Computed values

When SiHCl2(a) → SiCl2(a) + H(a) on the Mo(321) facet is calculated with harmonic transition-state theory on RPBE//rev-vdW-DF2 (remark: a reactant or product has no intact minimum; further bonds break past the saddle), the lg(k_fwd/s⁻¹) at 200 °C is 12.5, the lg(k_fwd/s⁻¹) at 300 °C is 12.6 and the lg(k_fwd/s⁻¹) at 400 °C is 12.7.